alpha-Al2O3 (space group R-3c), N on O's site next to Zn on Al's site, in its lowest form at each charge / HSE06 (remark: the pair may not be bound; not checked against measurements) / E$_{f}$(strained) − E$_{f}$(unstrained) for q = -2 at E$_{F}$ = E$_{VBM}$, hydrostatic ΔV/V$_{0}$ = -1.5% 248 meV / E$_{f}$(strained) − E$_{f}$(unstrained) for q = -2 at E$_{F}$ = E$_{VBM}$, hydrostatic ΔV/V$_{0}$ = +1.5% -246 meV / E$_{form}$(ε$_{biax}$ = -2%) − E$_{form}$(ε$_{biax}$ = 0), (001) plane, q = -2, E$_{F}$ = E$_{V}$ 446 meV / E$_{form}$(ε$_{biax}$ = +2%) − E$_{form}$(ε$_{biax}$ = 0), (001) plane, q = -2, E$_{F}$ = E$_{V}$ -874 meV / ΔE$_{form}$ (-1% strain, uniaxial stress ∥ [100], q = -2, E$_{F}$ at VBM, most stable orientation) 66 meV / ΔE$_{form}$ (+1% strain, uniaxial stress ∥ [100], q = -2, E$_{F}$ at VBM, most stable orientation) -167 meV
4H-silicon carbide, complex of an As atom occupying a Si lattice site and a vanadium atom occupying a Si lattice site, energetically preferred configuration in each charge state / HSE06 (remark: not checked against measurements) / hydrostatic strain-induced shift in formation energy for charge state q = 0 at ΔV/V = -1.5% 173 meV / hydrostatic strain-induced shift in formation energy for charge state q = 0 at ΔV/V = +1.5% -169 meV / change in defect formation energy at -2% biaxial strain in the (001) plane for charge state 0 457 meV / change in defect formation energy at +2% biaxial strain in the (001) plane for charge state 0 -468 meV / formation energy at -1% strain under [100] uniaxial stress relative to the unstrained crystal, charge state 0, energetically most favourable orientation 88 meV / formation energy at +1% strain under [100] uniaxial stress relative to the unstrained crystal, charge state 0, energetically most favourable orientation -96 meV
alpha-quartz SiO2 (space group P3221), Sn on Si's site next to interstitial Na, in its lowest form at each charge / HSE06 (remark: the supercell may bias an open shell's anisotropy; depends on the cell's size; not checked against measurements) / hydrostatic strain-induced shift in formation energy for charge state q = 0 at ΔV/V = -1.5% 131 meV / hydrostatic strain-induced shift in formation energy for charge state q = 0 at ΔV/V = +1.5% -124 meV / change in defect formation energy at -2% biaxial strain in the (001) plane for charge state 0 294 meV / change in defect formation energy at +2% biaxial strain in the (001) plane for charge state 0 -261 meV / formation energy at -1% strain under [100] uniaxial stress relative to the unstrained crystal, charge state 0, energetically most favourable orientation 38 meV / formation energy at +1% strain under [100] uniaxial stress relative to the unstrained crystal, charge state 0, energetically most favourable orientation -111 meV
wurtzite gallium nitride (space group P6$_{3}$mc, hexagonal), F–In complex ($\mathrm{F_{N}}$–$\mathrm{In_{Ga}}$), energetically preferred configuration in each charge state / HSE06 (remark: not checked against measurements) / hydrostatic strain-induced shift in formation energy for charge state q = 0 at ΔV/V = -1.5% 207 meV / hydrostatic strain-induced shift in formation energy for charge state q = 0 at ΔV/V = +1.5% -208 meV / change in defect formation energy at -2% biaxial strain in the (001) plane for charge state 0 208 meV / change in defect formation energy at +2% biaxial strain in the (001) plane for charge state 0 -363 meV / formation energy at -1% strain under [100] uniaxial stress relative to the unstrained crystal, charge state 0, energetically most favourable orientation -16 meV / formation energy at +1% strain under [100] uniaxial stress relative to the unstrained crystal, charge state 0, energetically most favourable orientation -91 meV
diamond cubic silicon, Sb–Zn complex ($\mathrm{Sb_{Si}}$–$\mathrm{Zn_{Si}}$), energetically preferred configuration in each charge state / HSE06 / E$_{f}$(strained) − E$_{f}$(unstrained) for q = -1 at E$_{F}$ = E$_{VBM}$, hydrostatic ΔV/V$_{0}$ = -1.5% 121 meV / E$_{f}$(strained) − E$_{f}$(unstrained) for q = -1 at E$_{F}$ = E$_{VBM}$, hydrostatic ΔV/V$_{0}$ = +1.5% -120 meV / formation energy relative to the unstrained crystal at -2% biaxial strain in the (001) plane, most stable orientation, defect charge -1, Fermi energy at the valence band edge 99 meV / formation energy relative to the unstrained crystal at +2% biaxial strain in the (001) plane, most stable orientation, defect charge -1, Fermi energy at the valence band edge -379 meV / ΔE$_{form}$ (-1% strain, uniaxial stress ∥ [110], q = -1, E$_{F}$ at VBM, most stable orientation) -32 meV / ΔE$_{form}$ (+1% strain, uniaxial stress ∥ [110], q = -1, E$_{F}$ at VBM, most stable orientation) -92 meV
m-hafnium oxide, Sc–W complex ($\mathrm{Sc_{Hf}}$–$\mathrm{W_{Hf}}$), energetically preferred configuration in each charge state / HSE06 (remark: the supercell may bias an open shell's anisotropy; not checked against measurements) / hydrostatic strain-induced shift in formation energy for charge state q = 0 at ΔV/V = -1.5% -89 meV / hydrostatic strain-induced shift in formation energy for charge state q = 0 at ΔV/V = +1.5% 92 meV / change in defect formation energy at -2% biaxial strain in the (001) plane for charge state 0 -211 meV / change in defect formation energy at +2% biaxial strain in the (001) plane for charge state 0 160 meV / formation energy relative to the unstrained crystal at -1% strain under [100] uniaxial stress, defect charge 0 -28 meV / formation energy relative to the unstrained crystal at +1% strain under [100] uniaxial stress, defect charge 0 29 meV
2H-aluminum nitride, Ti–Y complex ($\mathrm{Ti_{Al}}$–$\mathrm{Y_{Al}}$), energetically preferred configuration in each charge state / HSE06 (remark: not checked against measurements) / E$_{f}$(strained) − E$_{f}$(unstrained) for q = -1 at E$_{F}$ = E$_{VBM}$, hydrostatic ΔV/V$_{0}$ = -1.5% 371 meV / E$_{f}$(strained) − E$_{f}$(unstrained) for q = -1 at E$_{F}$ = E$_{VBM}$, hydrostatic ΔV/V$_{0}$ = +1.5% -366 meV / E$_{form}$(ε$_{biax}$ = -2%) − E$_{form}$(ε$_{biax}$ = 0), (001) plane, q = -1, E$_{F}$ = E$_{V}$ 1275 meV / E$_{form}$(ε$_{biax}$ = +2%) − E$_{form}$(ε$_{biax}$ = 0), (001) plane, q = -1, E$_{F}$ = E$_{V}$ -1281 meV / ΔE$_{form}$ (-1% strain, uniaxial stress ∥ [100], q = -1, E$_{F}$ at VBM, most stable orientation) 226 meV / ΔE$_{form}$ (+1% strain, uniaxial stress ∥ [100], q = -1, E$_{F}$ at VBM, most stable orientation) -240 meV
HZO (space group Pc, monoclinic), La–Ta complex ($\mathrm{La_{Zr}}$–$\mathrm{Ta_{Hf}}$), ordered alloy, lowest-energy configuration for each charge state / HSE06 (remark: not checked against measurements) / hydrostatic strain-induced shift in formation energy for charge state q = 0 at ΔV/V = -1.5% 208 meV / hydrostatic strain-induced shift in formation energy for charge state q = 0 at ΔV/V = +1.5% -209 meV / change in defect formation energy at -2% biaxial strain in the (001) plane for charge state 0 373 meV / change in defect formation energy at +2% biaxial strain in the (001) plane for charge state 0 -394 meV / formation energy relative to the unstrained crystal at -1% strain under [100] uniaxial stress, defect charge 0 57 meV / formation energy relative to the unstrained crystal at +1% strain under [100] uniaxial stress, defect charge 0 -59 meV